DFT results

Li₆GeBr₈ (Fm-3m) by r2SCAN → one-dimensional rms displacement of Li atoms at 298 K 0.204 Å, one-dimensional rms displacement of Ge atoms at 298 K 0.133 Å, one-dimensional rms displacement of Br atoms at 298 K 0.136 Å
CsLiBr₂ (P4/nmm) by r2SCAN+rVV10 → one-dimensional rms displacement of Cs atoms at 298 K 0.171 Å, one-dimensional rms displacement of Li atoms at 298 K 0.183 Å, one-dimensional rms displacement of Br atoms at 298 K 0.170 Å